First-principles data

## hydroxylated bixbyite Y2O3(111), with 3.1 bridging OH per nm², surface Y atom (bonded to 5 O, and to F and O of the adsorbate; 1.6 Å below the adsorbate-free surface's top heavy atom) beside the adsorbed product of the step OH* + CF3COOH → O2CCF3* + H2O, coverage 0.52 per nm²
r2SCAN+rVV10 results
remark: the product may have lower forms
length of the shortest yttrium–oxygen bond: 2.23 Å
length of the longest yttrium–oxygen bond: 2.29 Å
distance from surface Y to the bonded F atom of the adsorbate: 2.63 Å
distance from surface Y to the bonded O atom of the adsorbate: 2.63 Å